When one extra W atom in Si3 W5 [I4/mcm] (in a Si site, the original Si pushed off it) is calculated with r2SCAN + dilute-defect thermodynamics (remark: not checked against measurements; may not be converged with the cell's size), the effective formation energy at low temperature (stoichiometric crystal) is 5.58 eV.